compound & case & theory & remark & free-energy difference at 25 °C (fifth transition state, with Si–O cleavage, minus separated reactants) [kJ/mol] & free energy of the product complex with respect to the isolated reactants at 25 °C [kJ/mol] \\
\hline
cleavage of the Si–O bond by aqueous OH⁻ in the SiF₃-OSiH₃ cluster model of SiO₂ & 4 further explicit waters, etchant at 1 mol/L, associative path & r2SCAN-D4/SMD//B3LYP-D4 & this method missed its lab check & -26.1 & -67.0 \\